r2SCAN run on Ag3AsO4 in C2/c finished: vibrational free energy (50 K) = 52 meV/atom, vibrational free energy (100 K) = 47 meV/atom, vibrational free energy (200 K) = 29 meV/atom, vibrational free energy (298 K) = 2 meV/atom, vibrational free energy (600 K) = -120 meV/atom, vibrational free energy (1000 K) = -337 meV/atom